DFT results

DFT (PBEsol) predicts that BaLi2S2 (space group P-3m1) has an electron effective mass of 0.65 mₑ.
DFT (PBEsol) gives CuIn3 (space group C2/m) an E_f of 0.1 eV per atom.